According to DFT-PBEsol, monoclinic AgAu2Sn (C2/m, monoclinic) (under an applied pressure of 0.5 GPa) has an average DOS within approximately ±0.2 eV of the Fermi level of 0.274 states/eV per atom and a Fermi-surface average of v_F of 10.43 10⁵ m/s.
At the rSCAN level, hexagonal N3Ta2V (P-6m2, hexagonal) (remark: doubtful) shows an average DOS within approximately ±0.2 eV of the Fermi level of 0.056 states/eV per atom.
According to DFT-PBE, hexagonal LaY (P-6m2, hexagonal) (under an applied pressure of 4 GPa) has an average DOS within approximately ±0.2 eV of the Fermi level of 1.622 states/eV per atom.
At the DFT (r2SCAN) level, cubic calcium disilicide (CaSi2) (Fm-3m, cubic) shows an average DOS within approximately ±0.2 eV of the Fermi level of 0.423 states/eV per atom, a Fermi-surface average of v_F of 6.032 10⁵ m/s and a relative energy E_rel (reference: R-3m structure) of 978.7 meV/atom.